At the r2SCAN level, BaIrRhO6 (space group No. 149) ([0001] axis strained by +1%, remaining dimensions unchanged) (remark: without LO-TO splitting) shows a highest phonon wavenumber at q = 0 (without LO–TO splitting) of 692 cm⁻¹.
At the rVV10 level, HfSnPtSe6 (space group No. 146) (+2.4% equibiaxial strain in (0001), other strain components zero) (remark: without LO-TO splitting) shows a highest phonon wavenumber at q = 0 (without LO–TO splitting) of 199 cm⁻¹.